First-principles data

1. intermetallic Sc₅Ru₃ (P6₃/mcm): LDA (VWN) average DOS within approximately ±0.4 eV of the Fermi level 0.731 states/eV per atom